crystal  space group  functional  spectral width of the hyperbolic regime [eV]  ⟨ε2^inter⟩ (800–2500 nm)
In8Ag3Sr3  Immm, no. 71  DFT (r2SCAN)  0.00  38
NbH  Cccm, no. 66  DFT (r2SCAN)  0.00  29
Pt2Ca2As  Immm, no. 71  DFT (r2SCAN)  0.92  9.6
PdLa4Se2S  P2/m, no. 10  r2SCAN+rVV10  0.00  21
Y3Rh2Ga  P4/mmm  DFT (r2SCAN)  0.00  38
In3Ag2Ba3  C2/m, no. 12  DFT (r2SCAN)  0.00  36
CuIrHf  Cmcm, no. 63  DFT (r2SCAN)  0.00  37
PdZr2  I4/mcm, no. 140  DFT (r2SCAN)  0.00  61
BiAg  P63/mmc, no. 194  r2SCAN+rVV10  0.00  31
Au8Pd3  C2/m, no. 12  DFT (r2SCAN)  0.00  26
Zr5Rh4Cu  P4/mmm  DFT (r2SCAN)  0.00  40
ZnPdMgSr  R3m, no. 160  DFT (r2SCAN)  0.00  29
Mg8Ru  I4/mmm  DFT (r2SCAN)  0.00  48
Fe4ScB  P6/mmm, no. 191  DFT (r2SCAN)  0.00  40
Sr2Cu4ZnGa3  P-4m2  DFT (r2SCAN)  0.00  35
Au17La2  R-3m, no. 166  DFT (r2SCAN)  0.00  51